{"compound": "orthorhombic Cs2K4I5Br", "space_group": "Amm2, no. 38", "system": "+3.6% shear strain between [001] and [010]", "method": "r2SCAN meta-GGA", "hole eff. mass (directional harmonic avg.) [m0]": 1.263, "strain-induced change in total energy [meV per atom]": 0.538, "shear stress τ [GPa]": 0.102}
{"compound": "ZnScPdNi", "space_group": "F-43m", "method": "PET-OMat-S (machine-learned potential)", "C11 [GPa]": 118.4, "C12 [GPa]": 124.8, "C44 [GPa]": 53.08}